{"formula": "4H-SiC", "sg": "P6_3mc, no. 186", "case": "As–H complex (As_{Si}–H_{i}), lowest formation energy configuration for each q", "xc": "HSE06", "remark": "the pair may not be bound; its two charges lie on unlike sites or axes; not checked against measurements", "defect level E(+2/0) − E_v, hydrostatic strain with ΔV/V₀ = -1.5% [eV]": 1.374, "defect level E(+2/0) − E_v, hydrostatic strain with ΔV/V₀ = +1.5% [eV]": 1.368, "Fermi level above E_V at which the stable charge state changes between +2 and 0, with -2% biaxial strain in the (001) plane [eV]": 1.304, "Fermi level above E_V at which the stable charge state changes between +2 and 0, with +2% biaxial strain in the (001) plane [eV]": 1.270, "thermodynamic transition level (+2/0) relative to the valence band maximum, uniaxial stress along [100] giving -1% strain, energetically preferred orientation [eV]": 1.312, "thermodynamic transition level (+2/0) relative to the valence band maximum, uniaxial stress along [100] giving +1% strain, energetically preferred orientation [eV]": 1.348}
{"formula": "monoclinic HfO2", "sg": "P21/c", "case": "interstitial O, in its lowest form at each charge", "xc": "HSE06", "remark": "not checked against measurements", "defect level E(0/-2) − E_v, hydrostatic strain with ΔV/V₀ = -1.5% [eV]": 2.510, "defect level E(0/-2) − E_v, hydrostatic strain with ΔV/V₀ = +1.5% [eV]": 2.522, "Fermi level above E_V at which the stable charge state changes between 0 and -2, with -2% biaxial strain in the (001) plane [eV]": 2.508, "Fermi level above E_V at which the stable charge state changes between 0 and -2, with +2% biaxial strain in the (001) plane [eV]": 2.564, "CTL (0/-2) referenced to the valence band edge at -1% strain, uniaxial loading along [100] [eV]": 2.511, "CTL (0/-2) referenced to the valence band edge at +1% strain, uniaxial loading along [100] [eV]": 2.509}